amorphous 62TiO2-38ZrO2 (mol%) / r2SCAN with HSE06's shift (remark: a learned potential made the glass) / calculated Tauc band gap: 4.16 eV / refractive index (633 nm): 2.344
amorphous Ge36Si27Se37 / r2SCAN with HSE06's shift (remark: a learned potential made the glass; this method failed a lab check: Tauc gap, between like materials) / calculated Tauc band gap: 0.969 eV
amorphous 64.9TiO2-27ZrO2-8.1Al2O3 (mol%) / r2SCAN with HSE06's shift (remark: a learned potential made the glass) / calculated Tauc band gap: 4.16 eV / refractive index (633 nm): 2.269
amorphous 44.9Al2O3-47.8SrO-7.2SiO2 (mol%) / r2SCAN with HSE06's shift (remark: a learned potential made the glass) / calculated Tauc band gap: 5.40 eV / refractive index (633 nm): 1.679
amorphous 47HfO2-31SiO2-22ZrO2 (mol%) / r2SCAN with HSE06's shift (remark: a learned potential made the glass) / calculated Tauc band gap: 5.52 eV / refractive index (633 nm): 1.940
amorphous 58.7Al2O3-41.3HfO2 (mol%) / r2SCAN with HSE06's shift (remark: a learned potential made the glass) / calculated Tauc band gap: 5.86 eV / refractive index (633 nm): 1.802
amorphous Al0.42Y0.32Hf0.26O0.902N0.486 / r2SCAN with HSE06's shift (remark: a learned potential made the glass) / calculated Tauc band gap: 3.78 eV / refractive index (633 nm): 2.101
amorphous Si56Al44 oxide / r2SCAN with HSE06's shift (remark: a learned potential made the glass) / calculated Tauc band gap: 6.46 eV / refractive index (633 nm): 1.535
amorphous Hf44Si31La25 oxynitride with 23% N / r2SCAN with HSE06's shift (remark: a learned potential made the glass) / calculated Tauc band gap: 4.22 eV / refractive index (633 nm): 2.062
amorphous 59.2Al2O3-33.3MgO-7.5Y2O3 (mol%) / r2SCAN with HSE06's shift (remark: a learned potential made the glass) / calculated Tauc band gap: 5.33 eV / refractive index (633 nm): 1.692
amorphous Hf83Sr9La8 oxide / r2SCAN with HSE06's shift (remark: a learned potential made the glass) / calculated Tauc band gap: 5.54 eV / refractive index (633 nm): 2.038
amorphous Hf56Si15Zr15Al14 oxide / r2SCAN with HSE06's shift (remark: a learned potential made the glass) / calculated Tauc band gap: 5.37 eV / refractive index (633 nm): 1.987
amorphous 60.1ZrO2-21.7Al2O3-18.2Bi2O3 (mol%) / r2SCAN with HSE06's shift (remark: a learned potential made the glass) / calculated Tauc band gap: 4.14 eV / refractive index (633 nm): 2.157
amorphous 63.9SiO2-33SrO-3.1Al2O3 (mol%) / r2SCAN with HSE06's shift (remark: a learned potential made the glass) / calculated Tauc band gap: 6.11 eV / refractive index (633 nm): 1.578
amorphous 50SrO-50ZrO2 (mol%) / r2SCAN with HSE06's shift (remark: a learned potential made the glass) / calculated Tauc band gap: 5.25 eV / refractive index (633 nm): 1.940
amorphous 93TiO2-7Ta2O5 (mol%) / r2SCAN with HSE06's shift (remark: a learned potential made the glass) / calculated Tauc band gap: 4.01 eV / refractive index (633 nm): 2.414
amorphous La81Al19 oxynitride with 10% N / r2SCAN with HSE06's shift (remark: a learned potential made the glass) / calculated Tauc band gap: 3.57 eV / refractive index (633 nm): 2.100
amorphous Ge20Se55Te25 / r2SCAN with HSE06's shift (remark: a learned potential made the glass; this method failed a lab check: Tauc gap, between like materials) / calculated Tauc band gap: 1.23 eV
amorphous 50La2O3-50Sc2O3 (mol%) / r2SCAN with HSE06's shift (remark: a learned potential made the glass) / calculated Tauc band gap: 5.21 eV / refractive index (633 nm): 2.097
amorphous Hf0.62Mg0.17Zr0.15Si0.06O1.544N0.191 / r2SCAN with HSE06's shift (remark: a learned potential made the glass) / calculated Tauc band gap: 4.55 eV / refractive index (633 nm): 2.102
amorphous 38.9ZrO2-29.2TiO2-23.8HfO2-8.1Y2O3 (mol%) / r2SCAN with HSE06's shift (remark: a learned potential made the glass) / calculated Tauc band gap: 4.43 eV / refractive index (633 nm): 2.178
amorphous 43.1HfO2-19.8Al2O3-37.1SiO2 (mol%) / r2SCAN with HSE06's shift (remark: a learned potential made the glass) / calculated Tauc band gap: 5.93 eV / refractive index (633 nm): 1.763
amorphous Ge50Si20Se30 / r2SCAN with HSE06's shift (remark: a learned potential made the glass; this method failed a lab check: Tauc gap, between like materials) / calculated Tauc band gap: 0.881 eV
amorphous Al0.65Zr0.27Hf0.08O0.67N0.67 / r2SCAN with HSE06's shift (remark: a learned potential made the glass) / calculated Tauc band gap: 3.75 eV / refractive index (633 nm): 2.171